First-principles data

According to r²SCAN, Sc$_3$CNS [#164] has a wavelength of the reflectance dip of 420 nm and a dip reflectivity R$_{dip}$ of 25 %.
At the r²SCAN+U level, MnRhO$_4$ [#109] shows a wavelength of the reflectance dip of 430 nm and a dip reflectivity R$_{dip}$ of 29 %.
According to r²SCAN, TiAgZn$_4$ [#191] has a wavelength of the reflectance dip of 480 nm and a dip reflectivity R$_{dip}$ of 39 %.
According to r²SCAN, BaRhSi$_3$ [#107] has a wavelength of the reflectance dip of 430 nm and a dip reflectivity R$_{dip}$ of 42 %.
According to r²SCAN+U, Bi$_2$Fe$_2$O$_7$ [#227] has a wavelength of the reflectance dip of 480 nm and a dip reflectivity R$_{dip}$ of 26 %.
According to r²SCAN, VAlAsO [#129] has a wavelength of the reflectance dip of 410 nm and a dip reflectivity R$_{dip}$ of 40 %.
According to r²SCAN, Ir$_2$PdZn$_4$ [#139] has a wavelength of the reflectance dip of 410 nm and a dip reflectivity R$_{dip}$ of 43 %.
According to r²SCAN, Ba5Pd2Ag [I4/mcm] has a wavelength of the reflectance dip of 420 nm and a dip reflectivity R$_{dip}$ of 36 %.
At the r²SCAN level, Ca$_2$Ag$_3$Al [#69] shows a wavelength of the reflectance dip of 730 nm and a dip reflectivity R$_{dip}$ of 64 %.
According to r²SCAN, CaPtAl$_6$ [#123] has a wavelength of the reflectance dip of 660 nm and a dip reflectivity R$_{dip}$ of 47 %.
According to r²SCAN+rVV10, YTeS [#71] has a wavelength of the reflectance dip of 450 nm and a dip reflectivity R$_{dip}$ of 25 %.
According to r²SCAN, ZrRhGa [#194] has a wavelength of the reflectance dip of 470 nm and a dip reflectivity R$_{dip}$ of 47 %.
At the r²SCAN level, Mg$_7$Pd$_2$In$_2$ [#71] shows a wavelength of the reflectance dip of 670 nm and a dip reflectivity R$_{dip}$ of 61 %.
According to r²SCAN, Fe$_6$IrGe [#166] has a wavelength of the reflectance dip of 400 nm and a dip reflectivity R$_{dip}$ of 46 %.
According to r²SCAN, Y8BSe3S4 [R-3m] has a wavelength of the reflectance dip of 400 nm and a dip reflectivity R$_{dip}$ of 14 %.
At the r²SCAN level, SrPd$_4$BiAs$_2$ [#123] shows a wavelength of the reflectance dip of 550 nm and a dip reflectivity R$_{dip}$ of 40 %.